Relaxed structures from a DFT study of F on C's site next to Sc on Si's site in SiC (P63mc); 4H polytype, on the C site with 4 Si at 1.88 to 1.90 Å and the Si site with 4 C at 1.88 to 1.89 Å

They can include metastable forms, forms that only their symmetry keeps from distorting, and reference structures, such as a clean host or a free molecule. Many lattices were held, and may come from another functional. Learned potentials proposed many of the starting structures, and made any amorphous part.

A supercell with the defect (79 C, 1 F, 1 Sc and 79 Si atoms, charge +2), relaxed in r2SCAN:
160
Lattice="-6.1558 10.6622 0 7.6948 -2.6655 -10.0772 -12.3116 -5.3311 0" pbc="T T T"
Si -0.04 -5.329 -10.074
Si -1.545 -2.672 -10.072
Si 7.685 -2.661 -10.076
Si 1.533 -2.645 -10.073
Si 4.631 -2.621 -10.072
Si -3.102 -0.048 -10.071
Si 0.029 -0.027 -10.068
Si 3.084 -0.004 -10.073
Si 1.596 2.656 -10.069
Si 0.021 5.349 -10.059
Si -3.05 5.597 -9.995
Si -1.213 2.499 -9.945
C -6.155 -5.329 -8.19
C -3.076 -5.331 -8.19
C -7.695 -2.667 -8.188
C -4.616 -2.664 -8.19
C -1.534 -2.664 -8.188
C 1.537 -2.667 -8.19
C 4.618 -2.661 -8.186
C -9.232 0 -8.192
C -6.157 0.001 -8.194
C -3.074 -0.002 -8.188
C 0 -0.002 -8.187
C 3.078 -0.001 -8.185
C -10.774 2.666 -8.188
C -7.695 2.665 -8.193
C -1.541 2.668 -8.175
C 1.545 2.665 -8.186
C -6.155 5.333 -8.188
C -3.074 5.328 -8.189
C 0.006 5.334 -8.186
C -4.609 2.669 -8.07
Si -4.617 -6.22 -7.57
Si -6.156 -3.553 -7.569
Si -3.076 -3.553 -7.574
Si -0.005 -3.556 -7.554
Si -7.692 -0.886 -7.563
Si -4.623 -0.884 -7.569
Si -1.543 -0.894 -7.552
Si 1.542 -0.891 -7.552
Si 4.62 -0.881 -7.558
Si -9.229 1.778 -7.563
Si -6.152 1.779 -7.554
Si 3.088 1.776 -7.552
Si -7.694 4.436 -7.569
Si 1.551 4.446 -7.552
Si 0.005 7.116 -7.553
Si -3.1 1.763 -7.532
Si 0.035 1.759 -7.524
Si -4.633 4.431 -7.537
Si -1.521 4.459 -7.545
Si -3.079 7.132 -7.539
C -7.7 -6.221 -5.656
C -9.234 -3.554 -5.662
C -6.157 -3.553 -5.665
C -3.076 -3.55 -5.673
C -10.773 -0.888 -5.663
C -7.695 -0.886 -5.67
C -4.617 -0.871 -5.671
C -1.539 -0.889 -5.66
C 1.535 -0.89 -5.666
C -12.312 1.777 -5.664
C -9.232 1.776 -5.67
C -6.165 1.773 -5.652
C 0.003 1.778 -5.651
C -10.773 4.442 -5.665
C -7.683 4.438 -5.668
C -1.54 4.443 -5.664
C -6.157 7.109 -5.661
C -3.081 7.108 -5.662
C -3.063 1.773 -5.646
C -4.614 4.457 -5.648
Si -6.165 -5.336 -5.075
Si -7.701 -2.655 -5.05
Si -4.616 -2.64 -5.102
Si -10.766 2.655 -5.052
Si -9.215 5.325 -5.101
Si -10.766 -2.66 -5.031
Si -1.533 -2.663 -5.045
Si -12.309 0.001 -5.035
Si -9.232 0.001 -5.044
Si -6.163 0.006 -5.042
Si -3.071 0.004 -5.036
Si 0 -0.004 -5.033
Si 3.068 0.001 -5.041
Si -7.694 2.659 -5.042
Si -4.617 2.666 -5.047
Si -1.537 2.667 -5.028
Si -6.149 5.335 -5.037
Si -3.079 5.333 -5.031
Si -4.62 7.998 -5.036
Si -1.541 7.989 -5.041
C -9.246 -5.337 -3.165
C -7.696 -2.653 -3.166
C -4.612 -2.642 -3.17
C -9.232 0 -3.156
C -13.861 2.657 -3.166
C -10.761 2.657 -3.167
C -4.617 2.664 -3.153
C -9.218 5.329 -3.16
C -4.618 7.995 -3.151
C -10.772 -2.666 -3.146
C -12.311 0 -3.149
C -6.155 -0.001 -3.149
C -3.079 0.001 -3.149
C -0.004 -0.001 -3.15
C -7.696 2.669 -3.148
C -1.537 2.668 -3.146
C -12.318 5.327 -3.087
C -6.156 5.33 -3.147
C -3.077 5.328 -3.149
C -7.693 7.996 -3.145
Si -10.76 6.234 -2.928
Si -10.78 -4.443 -2.515
Si -7.757 -4.409 -2.52
Si -12.31 -1.776 -2.515
Si -9.238 -1.77 -2.518
Si -6.172 -1.77 -2.537
Si -3.058 -1.761 -2.531
Si -13.853 0.88 -2.514
Si -10.768 0.877 -2.519
Si -7.698 0.886 -2.529
Si -4.617 0.892 -2.523
Si -1.536 0.894 -2.52
Si -12.313 3.479 -2.522
Si -9.237 3.539 -2.542
Si -15.39 3.553 -2.521
Si -6.15 3.55 -2.525
Si -3.078 3.552 -2.519
Si -7.673 6.227 -2.533
Si -4.609 6.22 -2.522
Si -6.147 8.889 -2.518
C -12.317 3.359 -0.691
C -14.006 6.301 -0.685
C -10.805 -4.447 -0.624
C -12.311 -1.777 -0.623
C -9.242 -1.757 -0.624
C -6.155 -1.792 -0.634
C -13.867 0.858 -0.623
C -10.756 0.864 -0.624
C -7.7 0.885 -0.631
C -4.621 0.887 -0.624
C -1.539 0.898 -0.626
C -3.083 3.544 -0.624
C -15.39 3.552 -0.63
C -9.256 3.563 -0.636
C -6.154 3.552 -0.624
C -7.67 6.228 -0.629
C -4.604 6.222 -0.628
F -10.565 6.537 -0.607
C -9.209 8.913 -0.629
C -6.156 8.885 -0.624
Sc -12.228 5.363 -0.127
Si -13.848 -2.658 -0.003
Si -10.778 -2.668 -0.005
Si -12.315 -0.005 -0.005
Si -13.863 2.633 -0.008
Si -16.922 2.669 -0.001
Si -15.418 5.335 -0.007
Si -3.076 5.314 0.001
